DFT results

reaction Al(Me-amd)Cl* → AlCl* + Me-amd* on Al-terminated θ-CuAl2(001), Me-amd: N,N'-dimethylacetamidinate by harmonic transition-state theory on rev-vdW-DF2 (remark: this method missed its lab check on barriers; the saddle has no imaginary mode on a rigid slab) => log10 of the forward rate constant in s⁻¹ (200 °C) 8.1, log10 of the forward rate constant in s⁻¹ (300 °C) 9.2, log10 of the forward rate constant in s⁻¹ (400 °C) 9.9, log10 of the backward rate constant in s⁻¹ (300 °C, per site at unit coverages) 11.2
Ru self-diffusion along the coincidence interface of Ru(0001) with β-Si3N4(0001), 25:3 surface unit cells, twist angle 30°, in-plane strain in Si₃N₄ of 2.6% and 2.6% by RPBE (remark: the same calculation in r2SCAN missed its lab check; an idealized interface) => formation energy of the Ru vacancy 0.94 eV, formation energy of the Ru self-interstitial 1.76 eV
perovskite-phase SrTiO₃ with Na occupying 1 of the Sr sites and F occupying 1 of the O sites in 4 formula units, lowest-energy arrangement identified, zero stress, space group Cm (No. 8) by r²SCAN+rVV10 (remark: not checked against measurements) => mean bond length of Sr 2.697 Å, shortest bond of Sr 2.550 Å, effective coordination number of Sr 10.8, largest displacement of Sr from its ideal site 0.20 Å, mean bond length of Na 2.685 Å, shortest bond of Na 2.478 Å
an interstitial N2 molecule in amorphous In-Ga-Zn oxide (In:Ga:Zn = 5:1:3), at a site beside a void where it rests at charge 0 as an N2 molecule, with N bonded to no metal, and N bonded to Zn at 2.40 Å, Fermi level at the conduction band minimum, against N2 gas by DD-PBE0 (remark: a learned potential made the glass; not checked against measurements; without dispersion; one site in one model) => formation energy (charge 0) 1.87 eV
gaseous F2, name: fluorine by binary-encounter-Bethe (BEB) theory on Hartree-Fock orbitals with an ωB97M-V threshold (remark: not checked against measurements) => electron energy at the peak of the ionization cross section 128 eV
Ni(CO)₄ adsorbed on the CO-precovered (6.4 nm⁻²), Al/Ni-terminated NiAl(110) surface, slab cell with a surface area of 0.94 nm² by optB88-vdW//rev-vdW-DF2 (remark: the same calculation in rev-vdW-DF2 missed its lab check on clean surfaces) => adsorption energy (negative if bound) -0.50 eV
amorphous In-Ga oxide (In:Ga = 3:1), O atom (of a hydroxyl; neighbours In at 2.12 Å (which has 5 O), In at 2.28 Å (6 O), In at 2.30 Å (6 O); H at 0.987 Å; 0.99 Å from the defect) at interstitial H (charge +1; as a hydroxyl; nearest metals In at 2.4 Å, Ga at 2.7 Å, In at 2.7 Å, In at 2.8 Å and In at 2.9 Å) by LAK on r²SCAN geometries (remark: such values missed their lab check; a learned potential made the glass) => quadrupole coupling C_Q of ¹⁷O -4.79 MHz, field-gradient asymmetry η 0.23
amorphous 2:1:3 indium-gallium-zinc oxide, In atom (neighbours O at 2.13, 2.14, 2.18 and 2.20 Å; nearest metal Zn at 3.16 Å; 2.08 Å from the defect) with the most spin in its sphere at an O vacancy (charge +1; the missing O was bonded to 2 In and 2 Zn; nearest metals Zn at 2.0 Å, In at 2.1 Å, In at 2.4 Å, Zn at 2.8 Å and In at 3.4 Å) by LAK on r²SCAN geometries (remark: a learned potential made the glass; it may ionize in a larger cell; this form is never the stable one in HSE06) => net s spin on the atom (in its PAW sphere) 0.134 electrons, net p spin on the atom (in its PAW sphere) 0.064 electrons, net d spin on the atom (in its PAW sphere) 0.002 electrons
cubic Sc2O3 (space group Ia-3), interstitial P, in the growth that favours it most, with chemical potentials relative to the elements of 0 eV for P by r²SCAN with HSE06 band edges (remark: a lower state may be missing; not checked against measurements) => formation energy with Fermi level at valence band top (charge +2) -0.98 eV, formation energy with Fermi level at valence band top (charge +1) 1.76 eV, formation energy with Fermi level at valence band top (charge 0) 6.12 eV, formation energy with Fermi level at valence band top (charge -1) 9.37 eV, formation energy with Fermi level at valence band top (charge -2) 14.42 eV
ScCl₃ + CH₃OH → Sc(CH₃O)Cl₂ + HCl (gas-phase protonolysis) by collision-limit rate theory on CCSD(T)//ωB97X-D3(BJ) (remark: the same calculation in ωB97M-V missed its lab check on rates; no saddle was found, and the real rate may be far lower; the pair may be trapped as a complex) => log10 of an upper bound on the rate constant in cm³ molecule⁻¹ s⁻¹ (100 °C, high-pressure limit) -10.1, log10 of an upper bound on the rate constant in cm³ molecule⁻¹ s⁻¹ (200 °C, high-pressure limit) -9.9, log10 of an upper bound on the rate constant in cm³ molecule⁻¹ s⁻¹ (300 °C, high-pressure limit) -9.8, log10 of an upper bound on the rate constant in cm³ molecule⁻¹ s⁻¹ (400 °C, high-pressure limit) -9.7
gas-phase dissociation ZnCl2(PMe3) → ZnCl(PMe3) + Cl by r²SCAN-D4//ωB97X-D3(BJ) (remark: not checked against measurements) => bond dissociation energy at 0 K 4.64 eV
an O vacancy near the interface of Hf0.5Zr0.5O2/SiO2 on Si(001), 2.3 Å into the amorphous SiO2 from interface 3, the second interface of SiO2 with Hf0.5Zr0.5O2, at a site bonded to 2 Si by HSE (remark: one site in one model; one charge is only metastable; not converged with the cell's size; this method missed its lab check; includes rebonding) => mass-weighted displacement ΔQ between the charge states (+1/0) 23.7 amu^½ Å